Calculated properties

Within DFT (r2SCAN), an O atom (bonded to 2 In and 2 Ga; 3.88 Å from the defect) at interstitial H (charge +1; as a hydroxyl; nearest metals Ga at 2.3 Å, Ga at 2.6 Å, Ga at 2.8 Å, Ga at 2.8 Å and Ga at 2.8 Å) in In-Ga-O in the amorphous phase (In:Ga at. ratio 1:5) (remark: not checked against measurements; a learned potential made the glass; without the cell's charged background, about 0.2 eV higher per unit of positive charge; with the core hole its sign may differ) is found to have an initial-state O 1s core-level shift (CLS) from the mean O binding energy in the defect-free film of 0.75 eV and an initial-state chemical shift of the O 1s XPS binding energy from the same atom's defect-free value of 0.19 eV.

An O atom (bonded to 2 In, 1 Ga and 1 Zn; 3.26 Å from the defect) at an O vacancy (charge 0; the missing O was bonded to 3 In and 1 Ga; nearest metals Ga at 1.6 Å, In at 2.0 Å, In at 2.6 Å, In at 2.6 Å and In at 3.6 Å) in amorphous oxide with a metal composition of In:Ga:Zn = 3:2:1 was studied in DFT (r2SCAN) (remark: not checked against measurements; a learned potential made the glass; with the core hole its sign may differ), where its initial-state O 1s core-level shift (CLS) from the mean O binding energy in the defect-free film equals -0.10 eV and its initial-state chemical shift of the O 1s XPS binding energy from the same atom's defect-free value equals -0.23 eV.